First-principles data

Task: estimate the HSE03 result for KHSe [R3m] (remark: without LO-TO splitting).
Answer: highest Γ-point phonon frequency 2382 1/cm

Q: What does HSE06+D3(BJ) give for H2Cd2O3 [P-3m1] (remark: without LO-TO splitting)?
A: The highest Γ-point phonon frequency is 3889 1/cm.

Q: What does r2SCAN+D3(BJ) give for SnBr2I2 [C2/c] (remark: without LO-TO splitting)?
A: The highest Γ-point phonon frequency is 263 1/cm.

Q: What does GGA-PBEsol give for Mo2Co [I4/mcm] (remark: without LO-TO splitting)?
A: The highest Γ-point phonon frequency is 336 1/cm.